Simulation summary

SrB4O7 [Pmn21] by DFT (r2SCAN) => density 4.01 g/cm³, energy above competing phases -24 meV/atom, cohesive energy 6.69 eV/atom [experiment: density 4.01 g/cm³ (orthorhombic, single crystal)]
CaSb$_2$S$_4$ [Pnma, #62], (001) surface plane by r²SCAN+rVV10 => surface energy 0.41 J/m²